Calculated properties

Calculations on rock-salt zirconium nitride in Fm-3m with v2-sregTM yield a DOS within ~0.4 eV of E$_F$ of 0.333 states/eV per atom.
Calculations on CoPdSb2 in P-3m1 with DFT-r2SCAN yield a DOS within ~0.4 eV of E$_F$ of 0.576 states/eV per atom.